Q: What does ωB97M-V/C-PCM//B3LYP-D4 give for hydrolytic Si–H scission in Si(OH)3-H by H3O⁺ under acidic aqueous conditions (explicit solvation by 3 further H2O, 1 mol dm⁻³ etchant, by an associative mechanism) (remark: this method missed its lab check; probably too high, as the hydronium must stay beside the bond)?
A: The Gibbs free energy of association of the separated reactants into the reactant complex at 25 °C is 27.5 kJ mol⁻¹, the relative Gibbs energy of intermediate 1 (adduct, 25 °C, separated reactants = 0) is 62.2 kJ mol⁻¹, the Gibbs free energy of the second intermediate (adduct) relative to the separated reactants at 25 °C is 66.5 kJ mol⁻¹ and the Gibbs energy of the third transition state relative to the separated reactants (Si-H breaks and 2 H transfers, 25 °C) is 123.6 kJ/mol.

Task: estimate the DFT-PBEsol result for diffusion of the interstitial F along the Σ9 (221)[1-10] symmetric tilt grain boundary in CsCl-type RuAl (remark: not checked against measurements).
Answer: [1-10] migration barrier 2.21 eV, [11-4] migration barrier 2.21 eV, minimum migration barrier over directions, relative to the bulk value 2.09 eV and migration barrier in the easiest direction minus the bulk's, plus the segregation energy -0.51 eV

Q: What does G0W0@ωB97X-D3(BJ)//ωB97X-D3(BJ) give for gaseous AlEt2 (name: diethylaluminium) (remark: not checked against measurements)?
A: The E_B of occupied level 1 (numbered from the HOMO, degenerate levels grouped) is 7.2 eV, the E_B of occupied level 2 (numbered from the HOMO, degenerate levels grouped) is 9.2 eV, the E_B of occupied level 3 (numbered from the HOMO, degenerate levels grouped) is 9.6 eV, the E_B of occupied level 4 (numbered from the HOMO, degenerate levels grouped) is 11.4 eV, the E_B of occupied level 5 (numbered from the HOMO, degenerate levels grouped) is 11.9 eV and the E_B of occupied level 6 (numbered from the HOMO, degenerate levels grouped) is 12.4 eV.

Task: estimate the ωB97X-D3(BJ) result for the gas-phase silylation HfI4 + SiHCl3 → Hf(SiCl3)I3 + HI.
Answer: H-I bond length in the second product (bond formed by the reaction) 1.61 Å and Mayer bond order of the second product's new hydrogen–iodine bond 0.99